Relaxed structures from a DFT study of one impact of a neutral 25 eV Ne atom on Si0.5Ge0.5(100)-(2×1), with one Cl on each dimer atom; incident along the normal, aimed at a point 0.1 Å from the highest Si atom, on a line that passes 0.64 Å from Cl 1.9 Å above the top and 0.10 Å from Si at the top

They can include metastable forms, forms that only their symmetry keeps from distorting, and reference structures, such as a clean host or a free molecule. Many lattices were held, and may come from another functional. Learned potentials proposed many of the starting structures, and made any amorphous part.

A slab after an impact (16 Cl, 56 Ge, 32 H and 56 Si atoms, net moment 2 μB), relaxed in r2SCAN with the first 64 atoms held:
160
Lattice="11.0667 11.0667 0 -11.0667 11.0667 0 0 0 25.2" pbc="T T F"
H -0.812 1.961 2.027
H 0.814 3.579 2.035
H -3.577 4.716 2.039
H 1.926 4.693 2.019
H -1.945 6.337 2.039
H 3.593 6.367 2
H -6.345 7.495 2.027
H -0.819 7.492 2.04
H 4.722 7.495 2.027
H -4.719 9.117 2.04
H 0.82 9.111 2.042
H 6.348 9.117 2.04
H -9.136 10.231 2.012
H -3.603 10.232 2.009
H 1.931 10.231 2.012
H 7.464 10.232 2.009
H -7.471 11.91 2.008
H -1.937 11.904 2.006
H 3.596 11.91 2.008
H 9.13 11.904 2.006
H -6.362 12.985 2.013
H -0.812 13.028 2.027
H 4.704 12.985 2.013
H 0.814 14.645 2.035
H -4.697 14.669 2.013
H 6.37 14.669 2.013
H -3.577 15.783 2.039
H 1.926 15.76 2.019
H -1.945 17.403 2.039
H 3.593 17.434 2
H -0.819 18.559 2.04
H 0.82 20.177 2.042
Si 0 2.767 2.954
Si -2.767 5.533 2.954
Ge 2.767 5.533 2.954
Si -5.533 8.3 2.954
Si 0 8.3 2.954
Si 5.533 8.3 2.954
Ge -8.3 11.067 2.954
Ge -2.767 11.067 2.954
Ge 2.767 11.067 2.954
Ge 8.3 11.067 2.954
Ge -5.533 13.833 2.954
Si 0 13.833 2.954
Ge 5.533 13.833 2.954
Si -2.767 16.6 2.954
Ge 2.767 16.6 2.954
Si 0 19.367 2.954
Si 1.383 1.383 4.337
Ge -1.383 4.15 4.337
Si 4.15 4.15 4.337
Si -4.15 6.917 4.337
Si 1.383 6.917 4.337
Si 6.917 6.917 4.337
Ge -6.917 9.683 4.337
Ge -1.383 9.683 4.337
Ge 4.15 9.683 4.337
Ge 9.683 9.683 4.337
Ge -4.15 12.45 4.337
Si 1.383 12.45 4.337
Ge 6.917 12.45 4.337
Ge -1.383 15.217 4.337
Si 4.15 15.217 4.337
Si 1.383 17.983 4.337
Ge 0.01 0.037 5.75
Si 2.733 2.799 5.656
Ge -5.526 5.525 5.727
Si 0.059 5.504 5.676
Ge 5.529 5.538 5.707
Si -2.806 8.301 5.67
Ge 2.747 8.303 5.749
Si 8.26 8.301 5.679
Si -5.522 11.05 5.694
Si 5.539 11.057 5.715
Si 2.723 13.876 5.668
Si 0.052 16.58 5.701
Ge 2.757 19.345 5.735
Ge -2.747 2.746 5.789
Ge 0.004 11.106 5.752
Ge -2.762 13.825 5.759
Ge -1.391 6.886 6.943
Ge -6.945 12.447 6.974
Ge 4.123 12.481 7
Ge -1.399 17.97 6.982
Si 1.375 4.12 7.097
Si -9.664 9.697 7.053
Ge -4.178 9.662 7.131
Si 1.407 9.742 7.1
Si -4.142 15.241 7.053
Si 1.382 15.199 7.133
Si 6.916 15.21 7.094
Si -1.342 1.395 7.197
Ge 4.162 6.926 7.203
Ge 6.904 9.669 7.151
Si -1.399 12.452 7.158
Ge 4.153 17.975 7.212
Si -2.756 5.532 8.339
Ge -0.005 8.297 8.335
Si -8.288 11.048 8.357
Si 2.8 11.123 8.436
Ge -5.526 13.838 8.355
Si -2.8 16.628 8.356
Ge 0.004 19.376 8.368
Si 0.056 2.755 8.531
Si -0.044 13.83 8.475
Ge 5.515 13.833 8.452
Ge 2.733 5.484 8.568
Si -5.533 8.307 8.607
Si 5.531 8.308 8.625
Ge 8.368 11.041 8.592
Ge -2.758 11.058 8.584
Ge 2.771 16.537 8.637
Ge -1.371 4.221 9.826
Si -4.046 6.877 9.779
Si -1.365 9.554 9.821
Si -6.963 9.761 9.836
Si 1.186 12.262 9.753
Si -9.624 12.354 9.792
Ge -1.431 15.293 9.817
Si -4.1 17.924 9.849
Ge 1.309 6.955 9.898
Si 4.109 9.78 9.865
Ge -4.236 12.481 9.926
Ge 6.89 12.465 9.927
Ge -6.847 15.162 9.914
Ge 1.311 18.01 9.928
Si -1.288 20.676 9.893
Ge 4.219 15.158 10.05
Si -4.935 5.135 10.995
Si 0.362 10.467 11.022
Si -10.59 10.616 11.046
Ge -3.261 3.334 11.081
Si -0.495 6.021 11.123
Ge -2.247 7.741 11.067
Ge -8.825 8.884 11.083
Ge 2.239 8.872 11.069
Si -6.051 11.506 11.106
Ge -7.795 13.245 11.079
Ge -3.31 14.405 11.105
Si -5.043 16.169 11.097
Si -0.502 17.062 11.099
Ge -2.217 18.802 11.082
Si 5.239 11.336 11.187
Cl 1.62 13.386 11.51
Ge 3.789 14.338 12.419
Cl 5.964 10.504 12.914
Cl -0.17 10.97 12.936
Cl -0.04 0.098 12.954
Cl -5.289 5.635 12.981
Cl 5.529 5.644 13.01
Cl -5.564 11.01 13.031
Cl -0.028 5.529 13.054
Cl -2.796 8.306 13.086
Cl 2.721 8.459 13.142
Cl -8.353 13.751 13.11
Cl 2.446 16.014 13.062
Cl -2.807 2.869 13.155
Cl -8.349 8.518 13.162
Cl -2.724 14.018 13.16
Cl -2.638 19.203 13.178
